First-principles data

F-Si(100) surface (2×1, 1 F on each dimer atom), etch step F2(g) → F (on a further Si and a further Si) + F (on the site's neighbour Si), with the surface's Si-Si parted (the first reaction of F2 near the Si-Si dimer bond of (*Si)2(*SiF)SiF; biaxially strained by -2%), computational cell spanning 1.14 nm² in the surface plane by rev-vdW-DF2//r²SCAN+rVV10 (remark: not checked against measurements) → reactant adsorption energy (negative if bound) -0.09 eV, product energy relative to the separated reactants -6.37 eV
α-cristobalite SiO2(101) surface with 4.9 single silanols/nm², etch step (*O)3SiF + PF5(g) → (*O)2SiF2 + *OPF4 (PF5 breaking the Si-O back bond), computational cell spanning 1.63 nm² in the surface plane by RPBE//r²SCAN+rVV10 (remark: not checked against measurements) → reactant adsorption energy (negative if bound) 0.17 eV, product energy relative to the separated reactants 1.67 eV, relative energy of the product at the best site found (separated reactants as zero) 1.73 eV